{"compound": "triclinic Ag11Cd6HfSn5MoTe12Se12", "space_group": "P1, No. 1", "method": "r2SCAN+rVV10", "remark": "the magnetic order is undecided", "largest local moment [Bohr magnetons]": 0.65, "spontaneous magnetization [T]": 0.01, "energy of the lowest non-ferromagnetic order relative to the ferromagnetic state [meV per magnetic atom]": 0.0}
{"compound": "monoclinic Li2GdSiN3", "space_group": "C2/m, No. 12", "method": "DFT-r2SCAN", "largest local moment [Bohr magnetons]": 6.86, "spontaneous magnetization [T]": 0.00, "energy of the lowest non-ferromagnetic order relative to the ferromagnetic state [meV per magnetic atom]": -1}
{"compound": "MnHfW3O12", "space_group": "R-3", "method": "DFT-HSE06", "largest local moment [Bohr magnetons]": 4.26, "spontaneous magnetization [T]": 0.00, "energy of the lowest non-ferromagnetic order relative to the ferromagnetic state [meV per magnetic atom]": -1}
{"compound": "tetragonal V2RuPd", "space_group": "P4/nmm, No. 129", "method": "DFT-r2SCAN", "largest local moment [Bohr magnetons]": 1.25, "spontaneous magnetization [T]": 0.00, "abs((N_↑ − N_↓)/(N_↑ + N_↓)) at E_F [%]": 0.00, "energy of the lowest non-ferromagnetic order relative to the ferromagnetic state [meV per magnetic atom]": -26}
{"compound": "triclinic Nb7V8SiO32", "space_group": "P1, No. 1", "method": "r2SCAN+U", "remark": "the magnetic order is undecided", "largest local moment [Bohr magnetons]": 1.46, "spontaneous magnetization [T]": 0.16, "energy of the lowest non-ferromagnetic order relative to the ferromagnetic state [meV per magnetic atom]": -6}
{"compound": "triclinic MoGa6Al7Sb6As7Se", "space_group": "P1, No. 1", "method": "r2SCAN+rVV10", "remark": "the magnetic order is undecided", "largest local moment [Bohr magnetons]": 2.42, "spontaneous magnetization [T]": 0.00, "energy of the lowest non-ferromagnetic order relative to the ferromagnetic state [meV per magnetic atom]": -3}
{"compound": "tetragonal MnRhAl2", "space_group": "I4/mmm, No. 139", "method": "DFT-r2SCAN", "largest local moment [Bohr magnetons]": 3.37, "spontaneous magnetization [T]": 0.00, "abs((N_↑ − N_↓)/(N_↑ + N_↓)) at E_F [%]": 0.00, "energy of the lowest non-ferromagnetic order relative to the ferromagnetic state [meV per magnetic atom]": -121}
{"compound": "Ni4O3", "space_group": "P2/m", "method": "DFT-r2SCAN", "largest local moment [Bohr magnetons]": 1.56, "spontaneous magnetization [T]": 0.00, "abs((N_↑ − N_↓)/(N_↑ + N_↓)) at E_F [%]": 0.00, "energy of the lowest non-ferromagnetic order relative to the ferromagnetic state [meV per magnetic atom]": -96}